Calculated properties

compound; symmetry; case; functional; remark; result
ordered CdSe0.8Te0.2 (100); I-4, No. 82; thickness t = 19.5 Å; HSE06; -; surface energy 0.6 J/m2
In2CoNiSb2; -; (11-20) surface slab, t_film ≈ 9 Å, surface ∥ parent {110}_cubic, outermost Co → Cu; WC; -; work function 4.3 eV
Hf5TiN5 (100); C2/m, No. 12; thickness t = 4.7 Å; HSE06; -; theoretical band gap 0.0 eV
InAl3As2Sb2; R3m; (11-20) surface, 6.4 Å film; PBEsol; -; ionization energy 5.0 eV
ordered Mg0.2Cd0.6Hg0.2Se0.2Te0.8; Cm, No. 8; -; HSE06; -; theoretical band gap 1.3 eV
FeCoNi3 (100); I4mm, No. 107; thickness t = 4.9 Å; HSE06; -; theoretical band gap 0.0 eV
Ca2LaTaO6 (010); C2/m, No. 12; thickness t = 5.9 Å; HSE06; -; theoretical smallest direct gap 3.934 eV
Mg2SiO4; P-3m1; Bi substituting for Si, 1 in 6; r²SCAN; -; substitution energy 8.2 eV
Ca4Ag2Ga; R-3m, No. 166; -; r²SCAN+D3(BJ); -; density of states within about 0.2 eV of the Fermi level 0.521 states/eV per atom
Zr2Ge; -; (100) film, about 8 Å thick; HSEsol; -; density of states within about 0.2 eV of the Fermi level 0.903 states/eV per atom
Mg2YIn3; C2/m, No. 12; -; r²SCAN; -; "lattice constant a 4.553 Å; lattice constant b 13.87 Å; lattice constant c 4.479 Å"
TaPd9Ga2; P4/mmm, No. 123; neutral Pd_Ta defect, 48-atom simulation cell, with respect to the elemental phases; r²SCAN+SOC; doubtful: it includes the strain energy of another functional's geometry; defect formation energy 2.4 eV
LiAlSiGeO6; P2, No. 3; -; SevenNet-0 (machine-learned potential); -; highest zone-centre vibration of the computed cell 1054 cm⁻¹
InAlB4N6; P3m1; -; HSE06; -; energy of formation -0.5 eV/atom
ordered AlP0.5As0.5; -; (110) surface slab, ≈8 Å thick, As → Sb substitution at the outermost As sites; HISS+SOC; -; ionization energy 6.1 eV
CaTi2O4; Cmcm; Ba substituting for Ca, 16.7% Ba; MGGAC; -; density of states within about 0.4 eV of the Fermi level 0.390 states/eV per atom